DFT results

crystal & space group & case & method & result \\
\hline
NiTa2F12 & #2 & freestanding sheet, 1-layer slab & DFT-r2SCAN & calculated band gap 3.61 eV \\
ordered Ta0.5Nb0.5W0.5Mo0.5 & #65 & - & TM & calculated band gap 0.00 eV \\
CaV2O5 & P21/m & Sc substituting for Ca, 1 in 4 & PBEsol+DMFT & largest lasting moment of a d shell in the paramagnet 1.214 μB; largest instantaneous moment of a d shell 1.723 μB \\
filled skutterudite LaPt4Ge12 & - & neutral germanium antisite on the platinum site (Ge_Pt), 34-site supercell & rev-vdW-DF2 & density of states within about 0.4 eV of the Fermi level 0.392 states/eV per atom \\